{"compound": "the gas-phase reaction Ti(NMe2)2(OiPr)2 → Ti(NMe2)2(OiPr) + OiPr", "method": "a collision-limit estimate on PBE0-D3(BJ)", "remark": "not checked against measurements", "log10 of an upper bound on the high-pressure rate constant in s⁻¹ at 200 °C": -25.2, "log10 of an upper bound on the high-pressure rate constant in s⁻¹ at 300 °C": -17.1, "log10 of an upper bound on the high-pressure rate constant in s⁻¹ at 400 °C": -11.5}
{"compound": "NiAl", "space_group": "No. 221", "system": "cleavage on the (111) plane, for a stepped cleave in a cell measuring 4.05 by 7.01 Å", "method": "r2SCAN meta-GGA", "remark": "not checked against measurements", "work of cleavage into two relaxed surfaces with the energetically most favourable structure found at the r2SCAN level [J m-2]": 4.27}
{"compound": "gaseous BiMe3", "system": "name: trimethylbismuth", "method": "binary-encounter-Bethe (BEB) theory on Hartree-Fock orbitals with an ωB97M-V threshold", "remark": "not checked against measurements", "electron-impact total ionization cross section (TICS) at 10 eV [Å²]": 0.470, "electron-impact total ionization cross section (TICS) at 12 eV [Å²]": 1.43, "electron-impact total ionization cross section (TICS) at 15 eV [Å²]": 2.94, "electron-impact total ionization cross section (TICS) at 20 eV [Å²]": 6.29, "electron-impact total ionization cross section (TICS) at 30 eV [Å²]": 10.7, "electron-impact total ionization cross section (TICS) at 50 eV [Å²]": 13.8}
{"compound": "ScSi", "space_group": "Cmcm", "system": "stoichiometric crystal", "method": "r2SCAN + transition-state theory with r2SCAN vibrations", "remark": "this method missed its lab check on diffusion in compounds; a lower path may exist", "Ea of Sc net-transport diffusivity (not tracer) at 300 °C, ∥ c [eV]": 4.36, "log₁₀(Dc / cm² s⁻¹) for net Sc transport at 100 °C (non-tracer)": -59.3, "log₁₀(Dc / cm² s⁻¹) for net Sc transport at 300 °C (non-tracer)": -38.7, "log₁₀(Dc / cm² s⁻¹) for net Sc transport at 400 °C (non-tracer)": -33.0, "Arrhenius pre-exponential term for net Sc transport diffusivity along [001], not tracer diffusivity [cm²/s]": 0.4, "c-axis diffusion activation volume of Sc for net transport, not tracer diffusion [atomic volumes]": 1.23}
{"compound": "Si2N2O", "space_group": "No. 36", "system": "H_i–v_Si center, charge -2, spin 1/2, about C1 symmetry, nucleus: Si with 1 O at 1.62 Å and 3 N at 1.69 to 1.75 Å, 1.69 Å from the atom with the most spin", "method": "DD-PBE0 on HSE06 geometries", "atomic spin population (Voronoi partitioning) [electrons]": 0.002}
{"compound": "CH2NCH2(a) → CH2NCH(a) + H(a) on the Ir(111) facet", "method": "r2SCAN+rVV10//rev-vdW-DF2", "remark": "not checked against measurements", "energy of reaction with all species adsorbed separately [eV]": -0.25}
{"compound": "beta-Si3N4", "space_group": "P63/m", "system": "Hf on Si's site, net spin 0 μB at charge 0 and 1 μB at charge -1", "method": "DD-r2SCAN", "remark": "such values missed their lab check", "vertical luminescence energy for conduction-band electron capture, initial defect charge 0 [eV]": 0.73, "optical ionization energy (vertical) for electron detrapping from charge -1 [eV]": 2.85, "classical (Franck-Condon) emission energy for radiative hole capture at charge -1 [eV]": 4.11, "vertical photoionisation energy for hole release from charge state 0 [eV]": 6.22}
{"compound": "bare (0001) face of ruthenium", "system": "reaction [C4H7O]* + HfI4 → I* + [C4H7O]HfI3* at a full inhibitor layer of butanal (bound by butanal → C4H7O* + ½ H2; 3.8 per nm²), at a gas pressure of 10 Pa, in a 1.57 nm² simulation cell", "method": "transition-state theory on r2SCAN+rVV10", "remark": "not checked against measurements; from a constrained structure, not a true saddle; the top may be a constrained point on the way into the layer; with estimated vibrations", "Arrhenius activation energy at 250 °C, relative to the adsorbed state [eV]": 0.32, "log10(ν / s⁻¹) of the reaction out of the adsorbed state at 250 °C": 13.0, "log k (base 10, k in s⁻¹) for the surface reaction from the adsorbed state at 250 °C": 9.9, "log10 of the reverse rate constant in s⁻¹ at 250 °C": -0.6, "log10 of the forward rate per site in s⁻¹ at 250 °C, ignoring the reverse reaction": 1.0}
{"compound": "wurtzite GaN with Sc on 33.3% of the cation sites, with the dopants filling whole columns along c", "system": "stress-free, Ga32Sc16N48 cell, single domain", "method": "r2SCAN meta-GGA", "remark": "not checked against measurements", "piezoelectric tensor component e33 [C m⁻²]": 1.50, "piezoelectric tensor component e31 [C m⁻²]": -0.48, "piezoelectric tensor component e15 [C m⁻²]": -0.26, "piezoelectric stress constant e31,f of a clamped thin film [C m⁻²]": -1.19}
{"compound": "aqueous [MoO3Cl2(H2O)]²⁻", "system": "distorted octahedral, singlet", "method": "ωB97M-V/SMD//B3LYP-D4 with no outer waters", "Mo IAO atomic charge [e]": 1.69, "⟨q_IAO⟩ of the Cl ligands [e]": -0.73, "mean intrinsic atomic orbital (IAO) charge per oxo group [e]": -0.77, "net charge of the inner-sphere water molecule in the intrinsic atomic orbital basis [e]": 0.07, "max q_IAO(H) [e]": 0.410}
{"compound": "amorphous In-Ga-Zn oxide (In:Ga:Zn = 3:1:1)", "system": "O atom (bonded to 2 In and 1 Zn at 1.91 to 2.11 Å), defect-free, quenched sample 4", "method": "LAK on r2SCAN geometries", "remark": "such values missed their lab check; a learned potential made the glass", "C_Q (e²qQ/h) of ¹⁷O [MHz]": 3.86}
{"compound": "(100) face of β-ZrF4", "system": "ligand transfer F* + TiCl4 → Cl* + TiFCl3, which hands Cl to a top Zr atom (originally bonded to 6 F), 1.54 nm² supercell", "method": "rev-vdW-DF2//r2SCAN+rVV10", "remark": "not checked against measurements", "adsorption energy of the reactant in the initial state, negative when bound [eV]": -0.54, "overall reaction energy, separated reactants to separated products [eV]": 0.07, "reaction energy with products still adsorbed, relative to the separated reactants [eV]": -0.22, "ΔE_des of the gaseous product [eV]": 0.29}